First-principles data

Compound & Symmetry & System & Functional & Remark & Result \\
\hline
gas-phase reaction Ru(cod)(CO)3 → Ru(cod)(CO)2 + CO & - & cod: 1,5-cyclooctadiene & a collision-limit estimate on ωB97M-V//PBE0-D3(BJ) & not checked against measurements & upper limit of log10 k∞ (k∞ in s⁻¹) at 200 °C 3.0; upper limit of log10 k∞ (k∞ in s⁻¹) at 300 °C 5.6; upper limit of log10 k∞ (k∞ in s⁻¹) at 400 °C 7.4 \\
gas-phase dissociative electron attachment e⁻ + HfCpF2 → HfCpF + F⁻ & - & - & CCSD(T)//ωB97X-D3(BJ) & not checked against measurements & thermochemical onset at 0 K 3.43 eV \\
Cl atom loss from gaseous LaCl2Br to form LaClBr & - & - & ωB97M-V//ωB97X-D3(BJ) & not checked against measurements & bond cleavage energy at 0 K 5.41 eV \\
t-HfO2 & - & substitutional Na on the Hf site & r²SCAN with HSE06 band edges & - & E_ZPL (electron capture, initial charge -1) 4.48 eV; relaxation energy for electron capture in charge state -1 3.61 eV; average phonon energy ⟨ħω⟩ for electron trapping at a defect of charge -1 77 meV; classical barrier for nonradiative electron capture in the -1 charge state 0.05 eV \\
the aqueous cleavage of the Si-O bond of Si(OH)3-OB(OH)2 (a cluster model of borosilicate glass) by acid hydrolysis with H3O⁺ & - & 3 further explicit waters, etchant at 1 mol/L, associative path & ωB97M-V/SMD//B3LYP-D4 & this method missed its lab check; probably too high, as the hydronium must stay beside the bond & ΔG‡ component at 25 °C from the electronic energy in vacuum -40.7 kJ mol⁻¹; implicit solvation contribution to the free energy barrier at 25 °C 50.5 kJ mol⁻¹; ZPE contribution to ΔG‡ at 25 °C 10.6 kJ mol⁻¹; thermal enthalpy correction to ΔG‡ (excluding ZPE) at 25 °C -7.1 kJ mol⁻¹; −TΔ‡S (25 °C) 69.2 kJ mol⁻¹ \\
wurtzite GaN & P63mc & As on N's site next to interstitial H, charge +1, Cs symmetry, local vibrational mode: the highest of 4, mainly a stretch of N-H & r2SCAN & - & harmonic vibrational frequency 3136 cm⁻¹; harmonic mode frequency ω (72-site supercell, Brillouin zone sampled at one point) 3077 cm⁻¹; harmonic LVM frequency ω after D-for-H substitution at the defect 2291 cm⁻¹; harmonic vibrational frequency with one ¹⁴N atom 1.03 Å from the defect's H replaced by ¹⁵N 3130 cm⁻¹ \\
amorphous InGaZnO4 of low density (5.53 g/cm³) & - & O atom (bonded to 2 In and 1 Zn; to 3 In and 1 Zn without the defect; 3.60 Å from the defect) at interstitial H (charge -1; as a hydroxyl; nearest metals Zn at 2.3 Å, In at 2.6 Å, Zn at 2.9 Å, In at 2.9 Å and Ga at 2.9 Å) & HSE06 on r²SCAN geometries & such values missed their lab check; a learned potential made the glass; metals trap two of the electrons, and in HSE06 such forms are almost never as stable as charge +1 & nuclear quadrupole coupling constant C_Q of ¹⁷O 4.46 MHz \\
gas-phase dissociative ionization e⁻ + Ta(NEt)I3 → TaI3⁺ + NEt + 2 e⁻ & - & - & PBE0-D3(BJ)//ωB97X-D3(BJ) & not checked against measurements & thermochemical onset at 0 K 13.17 eV \\
Ir & - & - & HSE06 & not checked against measurements & ρλ at constant λ 3.91 ×10⁻¹⁶ Ω m² \\
the reaction CH2NH* → CH2N* + H* on Al-terminated RuAl(100) & - & - & r²SCAN+rVV10//rev-vdW-DF2 & not checked against measurements & reaction energy at infinite separation of the adsorbed species 0.42 eV \\
intermediate in the aqueous cleavage of the Al-F bond of AlF2(H2O)3-F by F⁻ & - & 3 further explicit waters, etchant at 1 mol/L, a path on which the metal first binds the new group; at this point: with the bond whole and a new group other than water on the metal & ωB97M-V/SMD//B3LYP-D4 & - & Wiberg bond index of the Al–F bond to the leaving group 0.48; IAO partial charge of the central Al 1.59 e; leaving F atom charge (IAO) -0.65 e \\
InAs:B (F-43m, N_B = 5.6×10²⁰ cm⁻³, 3.12% of In sites) & - & neutral dopants in a periodic supercell, lattice constants fixed at the undoped r2SCAN+rVV10 values, without SOC & TASK on r²SCAN geometries & not checked against measurements & Ω_cell × rms electron–dopant matrix element Mkk′ for k and k′ 0.90 Å⁻¹ apart at 1.27 eV from the band edge 260 eV Å³ \\
amorphous Ga-Zn oxide (Ga:Zn = 2:1) & - & Ga atom (neighbours O at 1.80, 1.80 and 1.92 Å; nearest metal Ga at 2.80 Å; 1.65 Å from the defect) with the most spin in its sphere at an O vacancy holding one H (charge 0; as H on metal; the missing O was bonded to 2 Ga and 1 Zn; nearest metals Ga at 1.6 Å, Ga at 1.8 Å, Zn at 2.1 Å, Ga at 3.2 Å and Ga at 3.3 Å) & LAK on r²SCAN geometries & a learned potential made the glass; this form is never the stable one in HSE06 & s-channel spin population in the atom's projector augmented-wave sphere 0.056 electrons; p spin population ρp inside the atom's PAW sphere 0.093 electrons; l = 2 spin population in the atom's PAW augmentation sphere 0.014 electrons \\
YNi4Si & Cmmm, no. 65 & DFT-r2SCAN optimised structure, c0 < a0 < b0 & LAK & - & areal ballistic conductance for transport normal to the (001) plane 0.669 ×10¹⁵ S/m²; areal ballistic conductance for transport normal to the (100) plane 0.573 ×10¹⁵ S/m²; areal ballistic conductance for transport normal to the (010) plane 0.725 ×10¹⁵ S/m²; areal ballistic conductance for transport normal to the (110) plane 0.605 ×10¹⁵ S/m²; areal ballistic conductance for transport normal to the (101) plane 0.635 ×10¹⁵ S/m²; areal ballistic conductance for transport normal to the (011) plane 0.709 ×10¹⁵ S/m² \\
hexagonal SiC (4H, P6₃mc) with 1.3×10²¹ B atoms/cm³ occupying 2.78% of the Si positions & - & neutral impurity under periodic boundary conditions, hexagonal-layer site surrounded by 4 C, site-symmetry group 3m, cell held at the undoped r2SCAN lattice, without spin-orbit coupling & r2SCAN & not checked against measurements; another form is close in energy, and other methods may prefer it & depth of the Fermi level below the VBM (pristine host, same hole density, compensating jellium) 0.196 eV \\
a-InGaZnO (In:Ga:Zn = 2:1:2) & - & O atom (neighbours Zn at 2.05 Å (which has 4 O), In at 2.16 Å (5 O), In at 2.28 Å (5 O), In at 2.38 Å (5 O); 2.35 Å from the defect) with the most spin in its sphere at interstitial H (charge 0; as H on metal; nearest metals Zn at 1.7 Å, In at 2.0 Å, Zn at 3.1 Å, In at 3.2 Å and Ga at 3.3 Å) & r2SCAN & a learned potential made the glass; the structure isn't a minimum in HSE06; this form is never the stable one in HSE06 & ¹⁷O Fermi contact term -34.0 MHz; smallest-magnitude principal component of the oxygen-17 hyperfine interaction -1.0 MHz; intermediate-magnitude principal component of the oxygen-17 hyperfine interaction -1.0 MHz; largest-magnitude principal component of the oxygen-17 hyperfine interaction -99.0 MHz \\
gaseous SiHFBrI & - & name: bromofluoroiodosilane & binary-encounter-Bethe (BEB) theory on Hartree-Fock orbitals with an ωB97M-V threshold & not checked against measurements & total electron impact ionisation cross-section at 100 eV 11.6 Å²; total electron impact ionisation cross-section at 200 eV 8.87 Å²; total electron impact ionisation cross-section at 500 eV 5.08 Å²; total electron impact ionisation cross-section at 1000 eV 3.05 Å² \\
SiO2/Si(001) (model 2) & - & mean line of the regular Si atoms inside the amorphous SiO2 in a stack & PBEsol ΔSCF on HSE06 geometries & one small model of the interface; includes this model's interface dipole & silicon 2p photoelectron binding energy Eb below the Si valence-band top, calibrated to one experimental reference line 103.42 eV \\
a-SiO2 (4.1 OH/nm²) & - & reaction O-H* + InCp → O-In* + CpH (InCp = (cyclopentadienyl)indium) at a full inhibitor layer of (dimethylamino)trimethylsilane (bound by SiMe3(NMe2) + H* → SiC3H9* + C2H7N; 2.8 per nm²), less one molecule per cell,, 1.45 nm² periodic slab, gas held at 10 Pa & transition-state theory on HSE06-D3(BJ)//r²SCAN+rVV10 & not checked against measurements; one patch of a glass that a learned potential made; the slab has a lower form; with estimated vibrations & activation energy for reaction out of the adsorbed state from the Arrhenius equation at 250 °C 0.79 eV; log10 of the forward rate constant from the adsorbed state (s⁻¹) at 250 °C 5.2; log10(k_rev/s⁻¹) at 250 °C 6.6; Arrhenius desorption energy E_des of the gaseous product, T = 250 °C 0.46 eV; log10 of the first-order rate constant for desorption of the gaseous product in s⁻¹ at 250 °C 11.4; decadic logarithm of the reaction probability per incident molecule at 250 °C -5.6 \\
GaAs & - & Ir at an interstitial site, M_tot = 1 μ_B at q = +2, M_tot = 2 μ_B at q = +1 & DD-r²SCAN & the spin is unsure; such values missed their lab check & emission FWHM at 0 K for electron capture in charge state +2 0.10 eV \\
CaF2-type NiSi2 & - & interstitial O (O_i) diffusion, path: the lowest for long-range travel & RPBE & not checked against measurements & ΔP_min, lowest principal value of the transition-state elastic dipole tensor less the orientational average of the ground-state one (P > 0 for expansion) -7.0 eV; second-largest eigenvalue of the migration dipole tensor P_sad − ⟨Pgs⟩, ground state averaged over its orientations, positive sign for dilation -2.3 eV; ΔP_max, largest principal elastic dipole of the transition state after subtracting the orientation-averaged ground-state dipole (positive for dilatation of the crystal) 2.9 eV \\
the aqueous equilibrium [Ca(H2O)8]²⁺ + H2PO4⁻ ⇌ [Ca(H2PO4)(H2O)7]⁺ + H2O & - & ligand, in any protonation state: phosphate & ωB97M-V/SMD//B3LYP-D4 with 12 explicit outer waters & this method missed its lab check; the method's mean absolute error on like measurements is 1.8 log units & base-10 logarithm of the binding constant K at 25 °C -0.2; standard reaction free energy ΔG° at 25 °C 1.2 kJ mol⁻¹ \\
reactant complex of the gas-phase reaction MoO2Br2 + cyclo[NHSiH2NHSiH2] → MoO2(cyclo[NSiH2NHSiH2])Br + HBr & - & singlet; second reactant: a molecular model of a silazane ring of two Si; surface modeled: silicon nitride & r²SCAN-D4//ωB97X-D3(BJ) & not checked against measurements; a structure keeps a stray imaginary mode & enthalpy change from the free reactants at 298 K -48.2 kJ mol⁻¹ \\
W & Im-3m, no. 229 & freestanding [100]-oriented nanowire, 0.76 nm in diameter,, 9-atom repeat unit & r2SCAN & - & broken-bond fraction of the ideal bulk-truncated structure (bulk bonds ≤ 3.3 Å) 35 %; undercoordinated atom fraction (as cut, before relaxation) 89 % \\
amorphous Ga-Zn oxide (Ga:Zn = 1:2) & - & O atom (neighbours Ga at 1.86 Å (which has 3 O), Zn at 1.98 Å (4 O), Zn at 2.08 Å (4 O), Zn at 2.17 Å (4 O); 3.55 Å from the defect) at an O vacancy holding one H (charge 0; as H on metal; the missing O was bonded to 4 Zn; nearest metals Zn at 1.7 Å, Zn at 2.0 Å, Zn at 2.3 Å, Zn at 2.7 Å and Zn at 3.2 Å) & LAK on r²SCAN geometries & not checked against measurements; a learned potential made the glass; it may ionize in a larger cell; this form is never the stable one in HSE06 & ¹⁷O Fermi contact term -54.8 MHz; smallest-magnitude principal component of the oxygen-17 hyperfine interaction -42.6 MHz; intermediate-magnitude principal component of the oxygen-17 hyperfine interaction -43.0 MHz; largest-magnitude principal component of the oxygen-17 hyperfine interaction -78.8 MHz \\
zinc-blende ZnSe & F-43m & B on Zn's site, charge +1, no free-carrier scattering, 1e20 defects/cm³ & HSE06 (partly with r²SCAN force constants) + T-matrix and Boltzmann transport & the same calculation in r2SCAN missed its lab check on dopants that give free carriers & lattice thermal conductivity at 300 K with defect scattering from the mass difference only 15.7 W/m-K \\
clean Ge(001)-2×1 & - & reaction Sb (adatom) + Ge (top layer) → Sb (top layer) + Ge (adatom) (an adatom's exchange into the top layer), 2.56 nm² cell & transition-state theory on HSE06-D3(BJ)//r²SCAN+rVV10 & not checked against measurements & log10(k/s⁻¹) at 300 °C 6.6; log10(k/s⁻¹) at 400 °C 7.5; log10(k/s⁻¹) at 500 °C 8.2 \\
polar orthorhombic (Pca21) HfO2 with Sr on 3.12% of the cation sites and compensating vacancies on 1.56% of the O sites & - & (111) film at -3% biaxial strain, one quasi-random Hf31SrO63 cell, uniform polarization reversal with the polar and spacer layers swapping roles & PBEsol & not checked against measurements & activation barrier for ferroelectric switching 42.9 meV per formula unit; energy of the switched state referenced to the as-built state, dopants staying on the same sites 37.1 meV per formula unit; Ps = ΔP/2 along the c axis 52.2 μC/cm² \\
Fe & Im-3m, no. 229 & (110) cleavage through a layer of substitutional Cu on Fe sites, Cu areal density 4.55 nm⁻², i.e. 1 per 4 in-plane primitive cells, uncharged cell, interlayer spacing 1.97 Å at the cut & r²SCAN+rVV10 on rescaled PBEsol geometries & not checked against measurements & W_sep(with Cu) − W_sep(pure) per Cu atom for rigid cleavage -0.62 eV; ideal cleavage strength (rigid separation, estimated at the opening where the PBEsol stress peaks) 31.2 GPa; relative change in cohesive strength vs. the pure crystal (estimated at the separation where the PBEsol traction peaks) -10.7 % \\
Re(0001) with a terrace Cl coverage of 3.8 nm⁻² & - & etch step *ReCl4 + *Cl → ReCl5(g) (the Re is an adatom, and takes Cl from the terrace), 1.05 nm² supercell & RPBE//r²SCAN+rVV10 & not checked against measurements; a higher saddle may lie on the way & E_act 0.36 eV; barrier for the reverse step, starting from the adsorbed products 0.19 eV \\
4H-SiC & - & Ti at an interstitial site, 4H polytype, charge +2, spin 1, about C3v symmetry, nucleus: Si with 4 C at 1.88 Å, 3.95 Å from the atom with the most spin, mean of 3 alike & r²SCAN on HSE06 geometries & the isotropic part lacks core polarization & ²⁹Si isotropic hyperfine coupling constant 4.61 MHz; axial component b of the ²⁹Si hyperfine tensor (A∥ = a + 2b) 0.19 MHz \\
gas-phase reaction Al(NEt2)3 + H2S → Al(NEt2)2(SH) + HNEt2 & - & - & transition-state theory on ωB97M-V//PBE0-D3(BJ) & not checked against measurements; the reactants first form a complex; the barrier from the reactants' complex may be much higher & base-10 logarithm of the per-molecule reaction rate in s⁻¹ at 200 °C and p(co-reactant) = 100 Pa 2.8; base-10 logarithm of the per-molecule reaction rate in s⁻¹ at 300 °C and p(co-reactant) = 100 Pa 2.6; base-10 logarithm of the per-molecule reaction rate in s⁻¹ at 400 °C and p(co-reactant) = 100 Pa 2.5 \\